Computed values

compound	symmetry	functional	result
Tl$_3$InF$_6$	Fm-3m, #225	HSE06 hybrid DFT	theoretical lowest direct bandgap 3.94 eV; density 6.67 g/cm³; formation energy with respect to competing phases 45 meV/atom
Ba(N$_3$)Cl	P2$_1$/m, #11	G0W0@r2SCAN, before the exciton	theoretical G0W0 band gap without excitonic effects 7.02 eV
BaLaAlO$_4$	P4/mmm, #123	r2SCAN meta-GGA	ΔE$_f$ -3.31 eV atom⁻¹
LiOH·3H$_2$O	P1, #1	r2SCAN+rVV10	net magnetization 0.00 μB per atom
V$_5$Ga$_3$	I4/mcm, #140	r2SCAN meta-GGA	density 6.82 g/cm³; crystal binding energy relative to isolated atoms 4.27 eV atom⁻¹; N(E$_F$) 0.22 per eV per atom
Th$_3$Mn$_2$Co$_2$Si$_4$	Immm, #71	r2SCAN meta-GGA	volume 18.6 A^3/atom
YPt5	F-43m	r2SCAN meta-GGA	volume 17.4 A^3/atom
CaOs$_2$As$_2$	I4/mmm, #139	r2SCAN+rVV10	net magnetization 0.00 μB per atom
ThMn2As2	I4/mmm	r2SCAN meta-GGA	net magnetization 0.00 μB per atom
MnAsO4	I41md	r2SCAN meta-GGA	theoretical band gap 0.00 eV
CsCdSb	P-6m2, #187	HSE06 with spin-orbit coupling	theoretical band gap 0.45 eV
KCr2SbO6	P63/mcm	r2SCAN meta-GGA	volume 15.6 A^3/atom
LiNbO3-type PbZnO3	R3c	r2SCAN meta-GGA	net magnetization 0.00 μB per atom
Tl$_2$HgZnF$_6$	R-3, #148	HSE06 hybrid DFT	net magnetization 0.00 μB per atom
Al$_3$PS$_3$	Pc, #7	PBEsol's bands and phonons, by Fröhlich's formula	Fröhlich coupling constant α of the more strongly coupled carrier 1.2
Li$_2$MgS$_2$	P6$_3$mc, #186	r2SCANh	ΔE$_f$ -1.57 eV atom⁻¹